ordered In0.125Ga0.375Al0.5Sb0.5As0.5 in P1 by DFT-PBEsol -> enthalpy of mixing ΔH_mix from the C2 end members InGa3Al4As8 and InGa3Al4Sb8 30.56 meV/atom